DFT results

α-cristobalite SiO2(101) surface with 4.9 single silanol groups per nm², surface O atom (bonded to Si, and to Hf of the adsorbate; 0.3 Å below the adsorbate-free surface's top heavy atom) beside the adsorbed product of the step O-Hf(C5H5)(NMe2)2* + H2S → O-Hf(C5H5)(NMe2)(SH)* + HNMe2 (earlier: HfCp(NMe2)3 binds at O-H and loses NMe2 as HNMe2), coverage 0.61 per nm²
functional: r2SCAN on r2SCAN+rVV10 geometries
remark: the product may have lower forms
Bader charge on O in the ground state: -1.47 e
Bader charge of O with the core hole (hole charge included): -0.84 e

wurtzite ZnO (P63mc), N on O's site next to a vacancy of O, charge -1
functional: r2SCAN meta-GGA
mean Bader charge on 2 O atoms at 3.5 Å from the defect centre: -1.27 e
O Bader charge (one atom, 3.9 Å from the defect center): -1.27 e
mean Bader charge on 2 O atoms at 4.2 Å from the defect centre: -1.27 e
mean Bader charge on 2 O atoms at 4.5 Å from the defect centre: -1.27 e

sinoite (Si2N2O), H_i defect, charge +1, atom: O with 2 Si at 1.61 to 1.66 Å, 3.6 Å from the defect
functional: r2SCAN meta-GGA
ground-state Bader charge of O: -1.63 e
Bader charge difference Δq of O (defective minus pristine crystal): 0.01 e

β-Si3N4(0001) surface with 6.0 NH2 and 6.0 NH groups per nm², O atom (in a molecule with no bond to the surface; bonded to C; accepting an H bond from N) of intact adsorbed acetic acid, coverage 0.67 per nm²
functional: r2SCAN on r2SCAN+rVV10 geometries
Bader charge on O in the ground state: -1.23 e
Bader charge of O with the core hole (hole charge included): -0.69 e
increase in the adsorbate's Bader electron population with the core hole (an overestimate of the charge transfer): 0.10

clean anatase TiO2(101) surface, surface O atom (bonded to 2 Ti, and to Hf of the adsorbate; level with the adsorbate-free surface's top heavy atom; one of 2 alike) beside the adsorbed product of the step HfCl4 → HfCl3* + Cl*, coverage 0.86 per nm²
functional: r2SCAN on r2SCAN+rVV10 geometries
remark: the product may have lower forms
Bader charge on O in the ground state: -1.19 e
Bader charge of O with the core hole (hole charge included): -0.76 e
difference between the highest and lowest initial-state O 1s shifts of like atoms: 0.28 eV

HfO2/SiO2 (both amorphous) between (001)-oriented TiN electrodes with O added at an areal density of 1.7 nm⁻², O atom (bonded to 2 Si at 1.62 Å with an angle of 128°; 4.3 Å into the amorphous SiO2 from the electrode's outer plane) in a stack
functional: r2SCAN meta-GGA
remark: one small model of the interface
Bader charge on O in the ground state: -1.68 e
increase in electron population on the core-hole atom from states within about 1 eV of the Fermi energy: 0.00

hydroxylated (-111) surface of monoclinic HfO2 with 2.3 terminal and 2.3 bridging OH groups per nm², surface O atom (bonded to H and Hf, and to Ga of the adsorbate; accepting an H bond from O; 0.1 Å above the adsorbate-free surface's top heavy atom) beside intact adsorbed GaEt3, coverage 0.76 per nm²
functional: r2SCAN on r2SCAN+rVV10 geometries
Bader charge on O in the ground state: -1.31 e
Bader charge of O with the core hole (hole charge included): -0.94 e

α-Al2O3 (R-3c), Zn on Al's site next to interstitial H, charge 0, atom: O with 1 H at 0.99 Å, 3 Al at 1.88 to 2.11 Å and 1 Zn at 2.40 Å, 1.0 Å from the defect
functional: r2SCAN meta-GGA
ground-state Bader charge of O: -1.54 e
Bader charge difference Δq of O (defective minus pristine crystal): 0.14 e

antiferrodistortive TiSrO3, Zr_Ti defect, charge 0
functional: r2SCAN meta-GGA
mean Bader charge on 4 O atoms at 2.0 Å from the defect centre: -1.34 e
mean Bader charge on 2 O atoms at 2.1 Å from the defect centre: -1.34 e
mean Bader charge on 8 Sr atoms at 3.4 Å from the defect centre: 1.62 e
Ti Bader charge (one atom, 3.9 Å from the defect center): 2.30 e
Ti Bader charge (one atom, 4.0 Å from the defect center): 2.30 e
O Bader charge (one atom, 4.2 Å from the defect center): -1.31 e

WSi2 (I4/mmm), O on Si's site at the stacking fault on (110), with a shift of 1/4[1-11]
functional: r2SCAN meta-GGA
net atomic charge of O from Bader analysis, site nearest the fault plane: -1.46 e
nearest-neighbor distance of O on the site nearest the fault plane: 1.715 Å
net atomic charge of O from Bader analysis, far from the fault: -1.43 e
nearest-neighbor distance of O far from the fault: 1.742 Å
ΔV_rel at a site remote from the fault plane: 0.1 Å³

Ge(100)-(2×1), with one OH and one H on each dimer, and every OH on the same side of the row, surface O atom (bonded to Ge, and to Si of the adsorbate; level with the adsorbate-free surface's top heavy atom) beside the adsorbed product of the step O-H* + SiMe3(NMe2) → O-SiMe3* + HNMe2, coverage 0.78 per nm²
functional: r2SCAN on r2SCAN+rVV10 geometries
remark: the product may have lower forms
Bader charge on O in the ground state: -1.45 e
Bader charge of O with the core hole (hole charge included): -0.87 e

clean (110) surface of RuAl, O atom (bonded to C, and to Ru of the surface; one of 4 alike) of intact adsorbed Cr(CO)6, coverage 1.00 per nm²
functional: r2SCAN on r2SCAN+rVV10 geometries
remark: at best metastable, as a reacted form is lower
Bader charge on O in the ground state: -1.10 e
Bader charge of O with the core hole (hole charge included): -0.75 e
increase in the adsorbate's Bader electron population with the core hole (an overestimate of the charge transfer): 0.89

amorphous HfO2 sandwiched between TaN(001) electrodes with 4.8 additional O atoms/nm², O atom (bonded to 2 Ta at 2.01 to 2.09 Å and 1 Hf at 2.14 Å; 1.7 Å into the amorphous HfO2 from the electrode's outer plane) in a stack
functional: r2SCAN meta-GGA
remark: one small model of the interface; the stack has a lower, rebuilt form
Bader charge on O in the ground state: -1.26 e
increase in electron population on the core-hole atom from states within about 1 eV of the Fermi energy: -0.01

HfZrO4 (Pc), Si on Hf's site next to interstitial H, polar orthorhombic phase, Hf and Zr in alternate (001) planes, charge +1
functional: r2SCAN meta-GGA
O Bader charge (one atom, 1.0 Å from the defect center): -1.48 e
O Bader charge (one atom, 1.8 Å from the defect center): -1.43 e
O Bader charge (one atom, 2.2 Å from the defect center): -1.44 e
O Bader charge (one atom, 2.3 Å from the defect center): -1.28 e
mean Bader charge on 2 O atoms at 2.4 Å from the defect centre: -1.44 e
O Bader charge (one atom, 2.8 Å from the defect center): -1.43 e

additional O atom in a-Ru37Ta37N26, in one cell, at the highest saddle of the easiest endless path, with nearby atoms Ta 2.02, Ru 2.03, Ru 2.05, Ta 2.16, Ta 2.53 Å away
functional: r2SCAN meta-GGA
remark: a learned potential made the glass
AIM charge of O: -1.19 e
rough estimate of the partial volume of oxygen: 6.5 Å³
max. displacement u_max of the host atoms (reached by N): 1.04 Å

clean W(110), O atom (in C8H10O2Ru; bonded to C, and to 2 W of the surface) of the adsorbed product of the step Ru(dmbd)(CO)3 → Ru(dmbd)(CO)2* + CO* (dmbd = 2,3-dimethylbutadiene), coverage 0.88 per nm²
functional: r2SCAN on r2SCAN+rVV10 geometries
remark: the product may have lower forms
Bader charge on O in the ground state: -1.16 e
Bader charge of O with the core hole (hole charge included): -0.77 e
increase in the adsorbate's Bader electron population with the core hole (an overestimate of the charge transfer): 0.80

ZnGaInO4 (P2/m), Si_Ga–v_Zn center, Ga and Zn ordered in rows, charge -1
functional: r2SCAN meta-GGA
O Bader charge (one atom, 3.1 Å from the defect center): -1.30 e
Bader charge on a single O atom at 3.2 Å from the defect centre, the lower of 2 distinct values there: -1.51 e
net Bader charge of one oxygen atom located 3.2 Å from the center of the defect, for the higher-valued of 2 kinds of site there: -1.29 e
O Bader charge (one atom, 3.6 Å from the defect center): -1.27 e
Ga Bader charge (one atom, 3.6 Å from the defect center): 1.93 e
Ga Bader charge (one atom, 4.3 Å from the defect center): 1.94 e

bare NiSi (010) substrate (Pnma axes, b < a, c), O atom (in C5CrO5; bonded to C, and to Si of the surface) of reacted Cr(CO)6 (split into C5CrO5 (on Ni and Si) and CO (on Ni)), coverage 0.89 per nm²
functional: r2SCAN on r2SCAN+rVV10 geometries
remark: the thin slab distorts; the surface is metastable, as it has a lower form; other products may be lower
Bader charge on O in the ground state: -1.37 e
Bader charge of O with the core hole (hole charge included): -0.86 e
increase in the adsorbate's Bader electron population with the core hole (an overestimate of the charge transfer): 0.69

OH-terminated MgO(111) with a bridging OH density of 13.1 nm⁻², surface O atom (bonded to H and 3 Mg, and to Hf of the adsorbate; 0.2 Å above the adsorbate-free surface's top heavy atom; one of 2 alike) beside the adsorbed product of the step O-H* + Hf(NMe2)4 → O-Hf(NMe2)3* + HNMe2, coverage 1.09 per nm²
functional: r2SCAN on r2SCAN+rVV10 geometries
remark: the product may have lower forms
Bader charge on O in the ground state: -1.46 e
Bader charge of O with the core hole (hole charge included): -0.93 e
difference between the highest and lowest initial-state O 1s shifts of like atoms: 0.11 eV

hydroxylated m-ZrO2(-111) slab with 4.5 bridge-bonded OH per nm² of surface, surface O atom (bonded to 4 Zr; 2.6 Å below the surface's top heavy atom; one of 6 alike)
functional: r2SCAN on r2SCAN+rVV10 geometries
Bader charge on O in the ground state: -1.33 e
Bader charge of O with the core hole (hole charge included): -0.84 e
difference between the highest and lowest initial-state O 1s shifts of like atoms: 0.06 eV

TiN(111) with a mixed O/OH termination (O:OH = 2:1) filling all sites of the next N layer, O atom (bonded to Ru, and to 2 Ti of the surface) of intact adsorbed RuO4, coverage 1.08 per nm²
functional: r2SCAN on r2SCAN+rVV10 geometries
remark: an idealized termination; partly dissociated, with a bond stretched by over 18%; a bond of the surface opens
Bader charge on O in the ground state: -1.07 e
Bader charge of O with the core hole (hole charge included): -0.74 e
increase in the adsorbate's Bader electron population with the core hole (an overestimate of the charge transfer): 0.77

HfSiO4 (I41/amd), Ti on Hf's site, charge 0
functional: r2SCAN meta-GGA
mean Bader charge on 4 O atoms at 2.0 Å from the defect centre: -1.44 e
mean Bader charge on 4 O atoms at 2.2 Å from the defect centre: -1.44 e
mean Bader charge on 2 Si atoms at 3.0 Å from the defect centre: 3.18 e
mean Bader charge on 4 Si atoms at 3.6 Å from the defect centre: 3.18 e
Hf Bader charge (one atom, 3.6 Å from the defect center): 2.74 e

(0001) face of hexagonal-phase La2O3 after hydroxylation, with OH at an areal density of 10.0 nm⁻², surface O atom (bonded to 2 La, and to Hf of the adsorbate; 0.2 Å below the adsorbate-free surface's top heavy atom; one of 2 alike) beside the adsorbed product of the step O-H* + O-Hf(NEtMe)3* → (O)2Hf(NEtMe)2* + HNEtMe (earlier: Hf(NEtMe)4 binds at O-H and loses NEtMe as HNEtMe), coverage 0.83 per nm²
functional: r2SCAN on r2SCAN+rVV10 geometries
remark: one of several forms of this termination; the surface is metastable, as it has a lower form; the product may have lower forms; a little less sure, as it converged slowly
Bader charge of O with the core hole (hole charge included): -0.80 e

wurtzite GaN (P6_3mc), O_N–H_i center, charge 0, atom: O with 4 Ga at 1.92 to 2.13 Å, part of the defect
functional: r2SCAN meta-GGA
ground-state Bader charge of O: -1.33 e